Computed values

Nb at the coincidence interface of Rh(111) with Ta-terminated WC-type TaN(0001) (substituting on the most compressed Rh site, one solute atom per 1.00 nm², matched at 16:13 surface cells, rotated by 13.9°, TaN strained by 1.5% and 1.5%) was studied in r2SCAN meta-GGA (remark: not checked against measurements; an idealized interface, with no sites tried inside the TaN), where its segregation energy from a substitutional site in bulk Rh (negative if bound) equals 0.34 eV.